1. Σ3 (112) symmetric tilt grain boundary about the [1-10] axis in CsCl-type RuAl, with an interstitial C, solute coverage of 4.59 nm⁻²: r2SCAN + Landauer transport (remark: this method missed its lab check on pure metals' clean boundaries) excess specific resistance relative to the clean boundary 1.29 fΩ m², specific resistance 1.94 fΩ m², mean probability of electron backscattering at the interface 72.6 %, ballistic Landauer conductance per unit area 0.3742 ×10¹⁵ S/m²
2. corundum (alumina), oxygen-site sulfur, μ_tot(q = +3) = 1 μB, μ_tot(q = +2) = 0 μB, q = +2 in a metastable atomic configuration: HISS (remark: it has rearranged away from the named sites; one charge is never the lowest (negative U); one vibration describes it poorly; the carrier changes its orbital on the way; such barriers missed their lab check, and real ones can be far lower) Marcus-theory energy barrier to electron capture, initial charge +3 2.11 eV, Eb (Marcus), hole capture, q = +2 0.00 eV
3. Σ11 (77-1)/(-5-57)[1-10] asymmetric tilt grain boundary in fcc Al: PBEsol + Landauer transport (remark: the same calculation in r2SCAN missed its lab check) specific resistance 0.350 fΩ m², average electron reflection coefficient, incident from the (77-1) grain 33.4 %, average electron reflection coefficient, incident from the (-5-57) grain 34.4 %, ballistic Landauer conductance per unit area 0.9676 ×10¹⁵ S/m²
4. amorphous SiO2 with 4.1 OH per nm², tetrakis(dimethylamido)hafnium adsorbed on a full inhibitor layer of acetic acid (bound by AcOH + OH* → C2H3O2* + H2O; 3.4 per nm²), less one molecule per cell,, 1.45 nm² cell: transition-state theory on ωB97M-V//r2SCAN+rVV10 (remark: not checked against measurements; one patch of a glass that a learned potential made; the slab has a lower form; with estimated vibrations) log10(k_des/s⁻¹) for molecular desorption at 150 °C 10.8, log10(k_des/s⁻¹) for molecular desorption at 250 °C 13.0
5. PtCp adsorbed on Si-terminated PtSi(011) (axes b < a < c): rev-vdW-DF2 (remark: this method missed its lab check) formation energy, ΔE_form, using solid Pt, CH4 gas and H2 gas as references 4.86 eV
6. amorphous In-Zn-O with In:Zn = 1:5, O atom (bonded to 2 In and 2 Zn; 3.11 Å from the defect) at an O vacancy (charge +2; the missing O was bonded to 4 Zn; nearest metals Zn at 1.9 Å, Zn at 2.3 Å, Zn at 2.3 Å, Zn at 2.6 Å and Zn at 3.1 Å): DFT (r2SCAN) (remark: not checked against measurements; a learned potential made the glass; without the cell's charged background, about 0.2 eV higher per unit of positive charge; with the core hole its sign may differ) O 1s XPS binding energy shift (initial-state approximation) referenced to the mean of all O sites in the defect-free film -0.01 eV, initial-state O 1s core-level shift (CLS) from the same atom's binding energy in the pristine structure 0.11 eV
7. reaction Mo(N(CH3)2)* → Mo(CH3NCH2)* + H* on Mo(321): optB88-vdW//rev-vdW-DF2 (remark: the same calculation in rev-vdW-DF2 missed its lab check) activation energy from the adsorbed reactant 0.48 eV
8. gaseous NbCl5(CO), name: carbonylpentachloroniobium: ωB97M-V without VV10//ωB97X-D3(BJ) magnitude of the dipole moment 1.10 D
9. non-crystalline SiCN hydrogenated to 21 at.% H (cell formula Si46N32C26H28), reaction Si-N + HF → Si-F + H-N of one molecule with one Si-N bond, single representative site, d(Si–N) = 1.79 Å, attacked Si coordination: 3 N + 1 C, leaving N coordination: 3 Si, ∠Si–N–Si = 116° and 120° to the breaking bond: rev-vdW-DF2 on r2SCAN+rVV10 geometries (remark: barely checked against measurements; the glass is a bond-switching model; this glass's gap and easiest reactions may be those of defects; probably about 0.2 eV too low, to judge by coupled cluster on molecules; the attacked bond doesn't fully break; a higher saddle may lie on the way) relative TS energy ΔETS (w.r.t. the gas-phase reactant and guest-free glass) 0.82 eV, Ea (from the molecule's lowest state next to the bond) 1.50 eV
10. layered hexagonal (held flat) AlN with Gd on 8.33% of the cation sites, clamped to the wurtzite phase's (0001) plane at +3% biaxial strain, one quasi-random Al44Gd4N48 cell: HSE06 on r2SCAN+rVV10 geometries (remark: this method missed its lab check; 4f levels left out) theoretical E_gap (counting any defect levels) 3.64 eV
11. β-silicon nitride, carbon at an interstitial site, charge +3, spin 1/2, about Cs symmetry, nucleus: N with 1 C at 1.43 Å and 3 Si at 1.86 to 1.89 Å, 1.43 Å from the atom with the most spin, mean of 2 alike: hybrid DFT (HSE06) ¹⁴N Fermi contact hyperfine constant 6.78 MHz, dipolar hyperfine coupling T of ¹⁴N (A∥ = A_iso + 2T) 3.28 MHz, e²Qq/h (¹⁴N) 2.32 MHz, η 0.33, ∫(ρ↑ − ρ↓) dV over the atom's Voronoi cell 0.053 electrons, s-orbital spin population in the atom's PAW sphere 0.002 electrons
12. wurtzite GaN alloyed with Y at 8.33% of the cation sites, (0001) film, -1% biaxial strain, one Ga44Y4N48 SQS, single-domain: DFT (r2SCAN) (remark: the same calculation in r2SCAN+rVV10 missed its lab check) effective d33 of a film clamped by its substrate, along the film normal 2.59 pm/V
13. Pca2₁ ZrO2 with 12.5% Ti on the cation sites, (001) film, -2% biaxial strain, Zr28Ti4O64 SQS cell, single domain, axis 1 = long axis, axis 3 ∥ P (fluorite reference): DFT (r2SCAN) (remark: not checked against measurements) elastic stiffness coefficient c11 (Voigt notation) 363 GPa, elastic stiffness coefficient c22 (Voigt notation) 373 GPa, elastic stiffness coefficient c33 (Voigt notation) 385 GPa, elastic stiffness coefficient c23 (Voigt notation) 129 GPa, elastic stiffness coefficient c13 (Voigt notation) 93 GPa, elastic stiffness coefficient c12 (Voigt notation) 148 GPa
14. oxygen vacancy in amorphous indium–zinc oxide (In:Zn atomic ratio 1:2), model 6 (156 atoms/cell): r2SCAN + transition-state theory (remark: a learned potential made the glass; not checked against measurements) log10 of the defect diffusivity in cm²/s, charge +2, 100 °C -16.7, log10 of the defect diffusivity in cm²/s, charge +2, 200 °C -13.6, log10 of the defect diffusivity in cm²/s, charge +2, 300 °C -11.6, log10 of the defect diffusivity in cm²/s, charge +2, 400 °C -10.3
15. gas-phase reaction Hf(CH3O)3Cp + cyclo[NHSiH2NHSiH2] → Hf(cyclo[NSiH2NHSiH2])(CH3O)2Cp + CH3OH, second reactant: a molecular model of a silazane ring of two Si; surface modeled: silicon nitride: ωB97X-D3(BJ) bond length r(Hf–O) (reactant 1, reacting bond) 1.94 Å, MBO(Hf–O) for the reacting bond in the first reactant 1.02, first reactant's Hirshfeld charge on hafnium 0.73 e
16. amorphous hydrogenated silicon carbide (a-SiC:H) containing 42 at.% hydrogen (Si40C44H60 model), one Xe atom, guest stationary in the most stable position of one cell, its centre 2.87 Å from the nearest atom of the empty glass, nearest guest–host pair Xe–H at 2.90 Å: r2SCAN+rVV10 (remark: the glass is a bond-switching model) maximum guest harmonic frequency in the frozen-host approximation 60 1/cm, 2nd highest harmonic normal-mode frequency of the gas species with the glass network fixed 50 1/cm, 3rd highest harmonic eigenfrequency of the guest with the glass immobilised 40 1/cm
17. diffusion of the Ni vacancy along the coincidence interface of NiAl(110) with Ru(0001), matched at 8:15 surface cells, rotated by 30°, Ru strained by -0.2% and -2.2%: DFT-PBEsol (remark: the same calculation in r2SCAN missed its lab check; an idealized interface; may depend on the cell's width) barrier height for diffusive migration along [1-10] 1.58 eV, excess migration barrier over bulk for the easiest direction -1.06 eV, migration barrier in the easiest direction minus the bulk's, plus the segregation energy -1.40 eV
18. Si(001)-(2×1):H with non-rebonded SB steps, reaction SiH4(g) + H* → SiH3* + H2(g) (exchange with a surface group; the molecule's Si atom gives one of its own H atoms to the leaving group, and takes the surface's) at a surface Si atom at a step's edge, slab model with a 4.73 nm² lateral cell: transition-state theory on ωB97M-V//r2SCAN+rVV10 (remark: not checked against measurements; a lower path may exist) log₁₀ of the rate of crossing the barrier from the gas, per free site, in s⁻¹, at p = 1 Torr and T = 400 °C -11.3, log₁₀ of the rate of crossing the barrier from the gas, per free site, in s⁻¹, at p = 1 Torr and T = 600 °C -7.3, log₁₀ of the rate of crossing the barrier from the gas, per free site, in s⁻¹, at p = 1 Torr and T = 800 °C -4.8, log₁₀ of the rate of crossing the barrier from the gas, per free site, in s⁻¹, at p = 1 Torr and T = 1000 °C -3.0, common logarithm of the rate constant in s⁻¹ for the adsorbed reactant to cross the barrier at 400 °C -4.4
19. the transition state for diffusion of O into the Si-terminated CoSi2(111) surface, 2.0 O atoms/nm², between its most stable site on the surface and that up to 2.58 Å deep: rev-vdW-DF2 Δz of O from the topmost clean-surface atoms (positive outward) -1.32 Å, minimum O–Si interatomic distance 1.73 Å, minimum O–Co interatomic distance 1.93 Å, Bader charge on O -1.61 e
20. the gas-phase dissociative electron attachment e⁻ + SiCl2(py) → SiCl(py)⁻ + Cl, py: pyridine: PBE0-D3(BJ)//ωB97X-D3(BJ) (remark: not checked against measurements) 0 K thermochemical limit for the reaction 3.04 eV
21. Si-terminated tetragonal MoSi2(112) with an adlayer of C atoms, slab area 1.24 × 10⁻¹⁴ cm² per cell: r2SCAN+rVV10//rev-vdW-DF2 (remark: not checked against measurements; the surface itself rearranges; at best metastable in rev-vdW-DF2) average formation energy per adsorbate with respect to CH4 and H2 gases, 8.1 adsorbates/nm² 2.58 eV
22. transition state of the gas-phase reaction Si(CH3)2(N(CH3)2)2 + Si(OCH3)(OSiH3)3 → Si(CH3)2(N(CH3)2)(OSi(OSiH3)3) + N(CH3)3, singlet path; second reactant: a molecular model of a methoxy group; surface modeled: silica: ωB97X-D3(BJ) abs(ν_imag) 673 1/cm, total Hirshfeld charge of the reactant 1 fragment 0.18 e
23. the reaction Ir(C2H5)F5* + H* → IrF5* + C2H6* on Al/Ir-terminated IrAl(110): rev-vdW-DF2 (remark: this method missed its lab check; only an estimate, as no saddle converged) barrier height from the separately adsorbed reactants 1.09 eV
24. sphalerite zinc telluride, zinc-site germanium: hybrid DFT (HSE06) (remark: spin-orbit coupling matters here, and is left out) (2+/+) charge transition level above the VBM 0.52 eV, (2+/+) charge transition level below the CBM 1.81 eV, (+/0) charge transition level above the VBM 0.87 eV, (+/0) charge transition level below the CBM 1.46 eV